DFT results

| crystal | space group | functional | shear modulus [GPa] | Young's modulus of elasticity [GPa] |
|---|---|---|---|---|
| Ba$_{2}$InO$_{6}$Pb | Fm-3m | r2SCAN+rVV10 | 62 | 158 |